## wurtzite AlN [P63mc], Co on Al's site, charge -2, spin 1, about C1 symmetry, nucleus: N with 3 Al at 1.81 Å and 1 Co at 2.14 Å, 2.14 Å from the atom with the most spin
r²SCAN on HSE06 geometries results
¹⁴N quadrupole coupling constant e²qQ/h: 0.50 MHz
spin density integrated over the atom's Voronoi cell: 0.009 electrons